{"formula": "NaAg2RhF6", "sg": "R-3", "xc": "DFT-r2SCAN", "energy above hull (E_hull) [meV per atom]": 0.0, "E_coh per atom [eV/atom]": 3.59, "calculated density [g/cc]": 5.64}